First-principles data

## InGaS2 (R3m)
LDA results
hole effective mass (harmonic mean over directions): 0.251 m_e
polycrystalline shear modulus in the Voigt-Reuss-Hill approximation: 22.65 GPa
VRH Young's modulus: 56.50 GPa
c$_{11}$: 97.19 GPa
c$_{12}$: 30.27 GPa

## InSbSe$_{3}$ (R3m), +1.5% biaxial strain in (0001), no Poisson relaxation
MACE-MPA-0+D3(BJ) (machine-learned potential) results
energy relative to the unstrained structure: 3.864 meV atom⁻¹
mean biaxial stress (tension positive): 1.556 GPa

## pyrargyrite silver thioantimonite, (0001) plane strained biaxially by -2.4%
PBEsol results
unit-cell parameter a: 10.38 angstrom
unit-cell parameter c: 9.494 angstrom
theoretical density: 6.088 g/cm³
mean nearest-neighbour (NN) spacing: 2.414 angstrom
shortest Sb nearest-neighbour distance: 2.503 angstrom
maximum first-shell Sb–neighbour separation r$_{max}$: 2.503 angstrom
expt.: unstrained Ag3SbS3 (pyrargyrite, R3c): a = 11.02, c = 8.73 Å, density 5.85 g/cm³ (pure mineral)

## strontium aluminum niobate (Sr$_{2}$AlNbO$_{6}$) (P4/mmm), (100) plane strained biaxially by -3%
r²SCAN results
V/N: 11.5 Å^3/atom

## ordered W$_{0.5}$Mo$_{0.5}$O$_{3}$ (P4/n), -0.75% strain applied along the [100] axis
PBE results
energy relative to the unstrained structure: 0.431 meV atom⁻¹
uniaxial stress (tension positive): -0.951 GPa

## CoNi$_{2}$Cu$_{2}$ (R3m), pressure: 10 GPa
PBEsol results
net magnetization: 0.42 Bohr magnetons per atom

## AlB$_{6}$N$_{6}$As (Fmm2)
GFN1-xTB (tight binding) results
density of electronic states g(E) within roughly 0.4 eV on either side of the Fermi level: 0.137 states/eV per atom

## Mg2Co3Cu3C2 (P-4m2)
PBEsol results
V/N: 11.0 Å^3/atom

## InGa$_{3}$B$_{2}$N$_{6}$ (P3m1)
PET-OMAD-S (machine-learned potential) results
c$_{11}$: 208.2 GPa
c$_{12}$: 229.3 GPa
c$_{13}$: 105.5 GPa
c$_{33}$: 514.0 GPa
c$_{44}$: 78.86 GPa

## Ti$_{2}$MoPt (Fm$\bar{3}$m)
PBEsol results
bulk modulus: 212 GPa

## ordered Ge$_{0.5}$Si$_{0.5}$O$_{2}$ (P2$_{1}$), pressure: 8 GPa
LDA results
remark: doubtful
hole effective mass (harmonic mean over directions): 3.765 m_e

## Pb2ZrTiO6 (P4mm)
r²SCAN results
remark: doubtful: it includes the strain energy of another functional's geometry
ΔE$_{f}$: -2.69 eV/atom

## PdNiGeSi (Pmn2$_{1}$)
r²SCAN results
density of electronic states g(E) within roughly 0.2 eV on either side of the Fermi level: 0.242 states/eV per atom

## rutile zinc fluoride
PBEsol+D3 results
remark: without LO-TO splitting
highest phonon wavenumber at q = 0 (without LO–TO splitting): 526 cm^-1
expt.: highest zone-centre phonon 522 cm⁻¹ (rutile, B2g Raman)

## CaNi$_{2}$P$_{2}$ (I4/mmm), same cell size and shape as LaNi$_{2}$P$_{2}$
PBEsol results
remark: without LO-TO splitting
highest phonon wavenumber at q = 0 (without LO–TO splitting): 305 cm^-1

## InGa$_{2}$PBi$_{2}$ (I$\bar{4}$m2), (001) plane strained biaxially by -1.5%
PET-OMAD-S (machine-learned potential) results
V/N: 28.8 Å^3/atom